Simulation summary

r²SCAN predicts that Y3MgIn [Cmcm, #63] has a ħω_p of 2.17 eV, an RMS Fermi velocity of 2.91 ×10⁵ m/s, a product of electrical resistivity ρ and carrier mean free path λ of 32.5 ×10⁻¹⁶ Ω m², a minimum plasma frequency of 1.91 eV, a highest plasma frequency ωp in any direction of 2.38 eV and a resistivity–mean free path product along the best axis of 27.1 ×10⁻¹⁶ Ω m².
r²SCAN gives Ca6ZnAl2 [Immm, #71] a ħω_p of 2.20 eV, an RMS Fermi velocity of 2.83 ×10⁵ m/s, a product of electrical resistivity ρ and carrier mean free path λ of 31.9 ×10⁻¹⁶ Ω m², a minimum plasma frequency of 1.52 eV, a highest plasma frequency ωp in any direction of 3.06 eV and a resistivity–mean free path product along the best axis of 18.4 ×10⁻¹⁶ Ω m².
r²SCAN predicts that Ag5ScSe4 [C2/m, #12] has a ħω_p of 0.61 eV, an RMS Fermi velocity of 2.59 ×10⁵ m/s, a product of electrical resistivity ρ and carrier mean free path λ of 416 ×10⁻¹⁶ Ω m², a minimum plasma frequency of 0.36 eV, a highest plasma frequency ωp in any direction of 0.77 eV and a resistivity–mean free path product along the best axis of 295 ×10⁻¹⁶ Ω m².
r²SCAN predicts that Mg2Co3Si [P63/mmc, #194] has a ħω_p of 2.33 eV, an RMS Fermi velocity of 2.01 ×10⁵ m/s, a product of electrical resistivity ρ and carrier mean free path λ of 21.4 ×10⁻¹⁶ Ω m², a minimum plasma frequency of 2.10 eV, a highest plasma frequency ωp in any direction of 2.44 eV and a resistivity–mean free path product along the best axis of 20.4 ×10⁻¹⁶ Ω m².
r²SCAN gives Pd2AgGa6 [C2/m, #12] a ħω_p of 5.79 eV, an RMS Fermi velocity of 8.37 ×10⁵ m/s, a product of electrical resistivity ρ and carrier mean free path λ of 13.1 ×10⁻¹⁶ Ω m², a minimum plasma frequency of 5.57 eV, a highest plasma frequency ωp in any direction of 6.00 eV and a resistivity–mean free path product along the best axis of 11.7 ×10⁻¹⁶ Ω m².
r2SCAN+rVV10 predicts that Rb4Pu3HfS8 [R-3m, #166] has a ħω_p of 0.58 eV, an RMS Fermi velocity of 0.78 ×10⁵ m/s, a product of electrical resistivity ρ and carrier mean free path λ of 153 ×10⁻¹⁶ Ω m², a minimum plasma frequency of 0.41 eV, a highest plasma frequency ωp in any direction of 0.65 eV and a resistivity–mean free path product along the best axis of 121 ×10⁻¹⁶ Ω m².
r2SCAN+rVV10 gives BiNiSe [P3m1, #156] a ħω_p of 5.17 eV, an RMS Fermi velocity of 7.09 ×10⁵ m/s, a product of electrical resistivity ρ and carrier mean free path λ of 13.8 ×10⁻¹⁶ Ω m², a minimum plasma frequency of 3.90 eV, a highest plasma frequency ωp in any direction of 5.70 eV and a resistivity–mean free path product along the best axis of 11.2 ×10⁻¹⁶ Ω m².
r²SCAN predicts that Mg3Ag4Al4 [Immm, #71] has a ħω_p of 5.68 eV, an RMS Fermi velocity of 9.64 ×10⁵ m/s, a product of electrical resistivity ρ and carrier mean free path λ of 15.4 ×10⁻¹⁶ Ω m², a minimum plasma frequency of 5.23 eV, a highest plasma frequency ωp in any direction of 6.31 eV and a resistivity–mean free path product along the best axis of 13.6 ×10⁻¹⁶ Ω m².
r²SCAN gives Mg2Ir2In [P4/mbm, #127] a ħω_p of 4.02 eV, an RMS Fermi velocity of 8.16 ×10⁵ m/s, a product of electrical resistivity ρ and carrier mean free path λ of 27.1 ×10⁻¹⁶ Ω m², a minimum plasma frequency of 2.55 eV, a highest plasma frequency ωp in any direction of 5.96 eV and a resistivity–mean free path product along the best axis of 13.0 ×10⁻¹⁶ Ω m².
r²SCAN predicts that ZrZn2Ga3 [Cmmm, #65] has a ħω_p of 4.87 eV, an RMS Fermi velocity of 7.86 ×10⁵ m/s, a product of electrical resistivity ρ and carrier mean free path λ of 18.5 ×10⁻¹⁶ Ω m², a minimum plasma frequency of 4.42 eV, a highest plasma frequency ωp in any direction of 5.52 eV and a resistivity–mean free path product along the best axis of 15.4 ×10⁻¹⁶ Ω m².
r²SCAN predicts that HfCo3B [Pm-3m, #221] has a ħω_p of 1.40 eV, an RMS Fermi velocity of 1.69 ×10⁵ m/s and a product of electrical resistivity ρ and carrier mean free path λ of 51.6 ×10⁻¹⁶ Ω m².
r²SCAN gives ErRuGe [Pnma, #62] a ħω_p of 3.07 eV, an RMS Fermi velocity of 2.91 ×10⁵ m/s, a product of electrical resistivity ρ and carrier mean free path λ of 16.4 ×10⁻¹⁶ Ω m², a minimum plasma frequency of 2.20 eV, a highest plasma frequency ωp in any direction of 3.82 eV and a resistivity–mean free path product along the best axis of 11.5 ×10⁻¹⁶ Ω m².
r²SCAN predicts that Ba3Pd4In2 [C2/m, #12] has a ħω_p of 2.84 eV, an RMS Fermi velocity of 4.42 ×10⁵ m/s, a product of electrical resistivity ρ and carrier mean free path λ of 29.0 ×10⁻¹⁶ Ω m², a minimum plasma frequency of 2.12 eV, a highest plasma frequency ωp in any direction of 3.21 eV and a resistivity–mean free path product along the best axis of 24.0 ×10⁻¹⁶ Ω m².
r²SCAN predicts that MnFe3Ga [P21/m, #11] has a ħω_p of 4.91 eV, an RMS Fermi velocity of 4.75 ×10⁵ m/s, a product of electrical resistivity ρ and carrier mean free path λ of 12.2 ×10⁻¹⁶ Ω m², a minimum plasma frequency of 4.59 eV, a highest plasma frequency ωp in any direction of 5.10 eV and a resistivity–mean free path product along the best axis of 10.3 ×10⁻¹⁶ Ω m².
r²SCAN gives Pd4CuAg [P4/mmm] a ħω_p of 5.70 eV, an RMS Fermi velocity of 4.52 ×10⁵ m/s, a product of electrical resistivity ρ and carrier mean free path λ of 8.71 ×10⁻¹⁶ Ω m², a minimum plasma frequency of 4.85 eV, a highest plasma frequency ωp in any direction of 6.08 eV and a resistivity–mean free path product along the best axis of 7.44 ×10⁻¹⁶ Ω m².
r²SCAN gives Ti2Ni2Ga [P42/mnm, #136] a ħω_p of 3.08 eV, an RMS Fermi velocity of 2.75 ×10⁵ m/s, a product of electrical resistivity ρ and carrier mean free path λ of 15.0 ×10⁻¹⁶ Ω m², a minimum plasma frequency of 2.22 eV, a highest plasma frequency ωp in any direction of 4.31 eV and a resistivity–mean free path product along the best axis of 8.02 ×10⁻¹⁶ Ω m².